Calculated properties

compound	symmetry	case	method	remark	isotropic hyperfine interaction with the ²⁹Si nucleus [MHz]	anisotropic ²⁹Si hyperfine constant b (A∥ = a + 2b) [MHz]
low quartz (O2Si)	-	technetium incorporated on the silicon sublattice, charge +2, spin 1/2, about C2 symmetry, nucleus: Si with 4 O at 1.58 to 1.73 Å, 3.26 Å from the atom with the most spin, mean of 2 alike	PBEsol on HSE06 geometries	the isotropic part lacks core polarization	-12.4	-1.56
Si	-	substitutional selenium atom, charge +1, spin 1/2, about Td symmetry, nucleus: Si with 4 Si at 2.34 to 2.36 Å, 2.34 Å from the atom with the most spin, mean of 12 alike	PBEsol on HSE06 geometries	the isotropic part lacks core polarization	3.38	0.14
zincblende GeSi	#216	copper incorporated on the silicon sublattice, an ordered alloy, charge 0, spin 1/2, about Cs symmetry, nucleus: Si with 4 Ge at 2.40 Å, 6.07 Å from the atom with the most spin	DFT-HSE06	not the lowest state that a search found; not HSE06's ground state; probably depends on the cell's size; a mean over unlike nuclei or directions; sensitive to the k-mesh; the isotropic part lacks core polarization	-5.61	-2.13
4H-CSi	-	complex formed by chlorine incorporated on the carbon sublattice and an oxygen interstitial, 4H polytype, charge 0, spin 1/2, on the quasi-cubic site of C, about Cs symmetry, nucleus: Si with 3 C at 1.85 Å, 1 Cl at 2.21 Å and 2 Si at 2.59 Å, with the most spin	r2SCAN on HSE06 geometries	the isotropic part lacks core polarization	-198	-45.7